Calculated properties

rock salt ZnO with Ti on 4.17% of the cation sites and compensating vacancies on 4.17% of the cation sites, stress-free, one quasi-random Zn44Ti2O48 cell / HSE06 on r2SCAN+rVV10 geometries (remark: this method missed its lab check) / theoretical Eg (counting any defect levels): 2.94 eV
tetragonal (P42/nmc) Hf0.5Zr0.5O2 with Sr on 3.12% of the cation sites, compensating vacancies on 1.56% of the O sites and uncompensated vacancies on 1.56% of the O sites, stress-free, one quasi-random Zr16Hf15SrO62 cell / GGA-PBEsol (remark: not checked against measurements; the tetragonal cell is distorted, and is tetragonal only on average) / theoretical Eg (counting any defect levels): 1.23 eV
TiO₂:Pb,Ta (α-PbO₂ type, 1 Pb_Ti + 2 Ta_Ti per 16 f.u.), lowest arrangement found, stress-free, space group P1 / HSE06 on r2SCAN+rVV10 geometries (remark: not checked against measurements; the α-PbO2-type cell is partly reconstructed; the α-PbO2-type cell's phonons weren't tested) / theoretical Eg: 2.39 eV
Mg/Sn co-substituted wurtzite AlN with cation-site fractions of 25% Mg and 25% Sn, stress-free, one quasi-random Al24Mg12Sn12N48 cell, lowest unconstrained path found for polarization reversal in 48 formula units / HSE06 on r2SCAN+rVV10 geometries / theoretical Eg (at the transition state): 1.58 eV